Computed values

Compound & Space group & Case & Theory & Remark & Result \\
\hline
H-passivated AlN(000-1) & - & reaction Ga(CH3)3(g) + H* → Ga(CH3)2* + CH4(g) (exchange with a surface group; the molecule's C atom bonds to the surface group's H atom, and the rest of the molecule stays on the surface) at a surface N atom, 0.75 ML H coverage, 1.00 nm² surface cell & RPBE//r²SCAN+rVV10 & not checked against measurements & activation energy from the adsorbed state 1.33 eV; ΔE$_{TS}$ with reactants at infinite separation as reference 0.94 eV; reverse activation energy from the adsorbed products 0.92 eV \\
gaseous TaOF3⁺ & - & doublet, cation of: trifluorooxotantalum & ωB97X-D3(BJ) & - & E$_{ZPE}$ 0.241 eV; lowest harmonic wavenumber ν̃_min 33 cm⁻¹; highest harmonic frequency 801 cm⁻¹ \\
H-passivated Ge(001)-(2×1) & - & reaction Si3H8(g) + H* → SiH3* + Si2H6(g) (exchange with a surface group; the molecule's Si atom gives one of its own H atoms to the leaving group, and takes the surface's) at a surface Ge atom, lateral cell area of 2.56 nm² & ωB97M-V//r²SCAN+rVV10 & not checked against measurements; a higher saddle may lie on the way & activation energy from the adsorbed state 1.96 eV; ΔE$_{TS}$ with reactants at infinite separation as reference 1.34 eV; reverse activation energy from the adsorbed products 2.11 eV; maximum uphill energy along the full pathway through desorption, from any state to any later one 1.96 eV \\
gas-phase reaction Al(CH3CH(CH3)O)(CH3)2 + Si(OOH)(OSiH3)3 → Al(OOSi(OSiH3)3)(CH3CH(CH3)O)(CH3) + CH4 & - & second reactant: a molecular model of a hydroperoxide; surface modeled: silica & transition-state theory with Eckart tunneling on r²SCAN-D4//ωB97X-D3(BJ) & not checked against measurements; another of the model's groups binds in the highest saddle, which may lie too low; overstated, as the saddle lies below the reactants & log10(k$_∞$/cm³ molecule⁻¹ s⁻¹) at 100 °C -13.8; log10(k$_∞$/cm³ molecule⁻¹ s⁻¹) at 200 °C -15.0; log10(k$_∞$/cm³ molecule⁻¹ s⁻¹) at 300 °C -15.6; log10(k$_∞$/cm³ molecule⁻¹ s⁻¹) at 400 °C -16.1 \\
HfZrO4 & Pc & Mg on Hf's site next to N on O's site, an ordered alloy, in its lowest form at each charge & r²SCAN & not checked against measurements & algebraically smallest eigenvalue of P$_{ij}$, the elastic dipole tensor, in the +3 charge state with E$_F$ at the valence-band edge (positive if the crystal expands) 3.9 eV; P$_2$ (principal elastic dipole components ordered P$_1$ ≤ P$_2$ ≤ P$_3$, positive = expansive), q = +3, E$_F$ = E$_{VBM}$ 7.2 eV; elastic dipole tensor, max. principal value (q = +3, E$_F$ at VBM, > 0 for expansion) 16.6 eV \\
methylated a-SiO$_2$ representing SiOCH, with surface densities of 2.8 nm⁻² for Si-CH$_3$ and 1.4 nm⁻² for OH & - & reaction O-H* + TiI4 → O-TiI3* + HI, supercell area 1.45 nm², p$_{gas}$ = 10 Pa & transition-state theory on HSE06-D3(BJ)//r²SCAN+rVV10 & r2SCAN+rVV10 missed its lab check on sticking probabilities; one patch of a glass that a learned potential made; the slab may have a lower form & Arrhenius activation energy of the reaction from the adsorbed state at 250 °C 0.37 eV; log10 k$_{fwd}$ (k$_{fwd}$ in s⁻¹, adsorbed reactant) at 250 °C 8.7; base-10 logarithm of the reverse rate coefficient in s⁻¹ at 250 °C 6.0; log10 of the probability of reaction per gas-surface collision at 250 °C -0.9 \\
r-TiO$_2$ (rutile phase) & - & (001) epilayer with -0.5% biaxial strain, sp. gr. P42/mnm & LDA & not checked against measurements & calculated bandgap 1.84 eV \\
otherwise H-covered Si(110) & - & gain peak (mostly the Si-H stretch of SiH3 bonded to Si) in the infrared difference spectrum (after less before, reacting groups only, field normal to the surface, 20 cm-1 line width) of the step Si2H6(g) → Si2H5* + H* (at two bonded surface atoms (bare Si and bare Si)), 1.3 nm² cell & r²SCAN+rVV10 & the product may have lower forms & vibrational frequency in the harmonic approximation 2192 cm⁻¹ \\
Cu on Au(110) in pseudomorphic registry & - & - & PBEsol & the same calculation in r2SCAN+rVV10 missed its lab check on wetting; two layers have merged into one denser, buckled layer & energy cost per atom of growing monolayer 3 from strain-free bulk metal -0.08 eV \\
hydroxylated m-HfO$_2$(-111) with terminal and bridging OH coverages of 2.3 and 2.3 nm⁻² & - & surface O atom (bonded to H and Hf, and to Hf of the adsorbate; donating an H bond to O; 0.3 Å above the adsorbate-free surface's top heavy atom) beside intact adsorbed Hf(OMe)4, adsorption density 0.76 nm⁻² & r²SCAN ΔSCF on r²SCAN+rVV10 geometries & its lab check passed, but had no case like this; a bond of the surface opens & O 1s binding energy (referenced to the vacuum level of the adsorbate-free surface, calibrated to one measured line) 536.55 eV; O 1s chemical shift referenced to the substrate's own O 1s line 1.35 eV; O 1s XPS shift due to initial-state effects, measured from the substrate's own peak 0.31 eV; final-state term of ΔE$_B$(O 1s) relative to the substrate peak 1.04 eV \\
interstitial B at the coincidence interface of NiAl(110) with two sheets of graphene & - & most stable site, one solute atom per 1.04 nm², matched at 9:20 surface cells, rotated by 30°, graphene strained by 0.8% and -1.2% & r²SCAN+rVV10 & an idealized interface, with no sites tried inside the graphene & distance from the B solute to the nearest Ni atom 1.84 Å; distance from the B solute to the nearest Al atom 2.15 Å; net atomic charge of the B solute (Bader) -1.20 e; Voronoi polyhedral volume of the B solute atom 12.5 Å³ \\
Σ7 (21-30)[0001] symmetric tilt grain boundary in hcp Os & - & - & r²SCAN & this method missed its lab check & GBE 2.336 J/m²; V$_{exc}$ per unit area 0.27 Å \\